Formula & Space group & Case & Functional & Result \\
\hline
Pt$_{2}$Te & P6$_{3}$/mmc, #194 & - & GGA-PBEsol & resistivity times mean free path, ρλ (along c) 8.451 10⁻¹⁶ Ω m² \\
Mg$_{3}$BN$_{3}$ & P4/mmm, #123 & under uniaxial strain of +1.2% in the [110] direction & r²SCAN & energy relative to the unstrained cell 0.624 meV/atom; uniaxial stress, positive in tension 1.683 GPa \\
RbKLi2Se2 & P4mm & -3% biaxial strain in the (110) plane & GGA-PBEsol & theoretical smallest direct gap 2.636 eV \\
ordered TiTa$_{0.5}$Nb$_{0.5}$Ru$_{2}$ & P4/mmm, #123 & - & MACE-MPA-0 (machine-learned potential) & volume 15.2 Å³/atom \\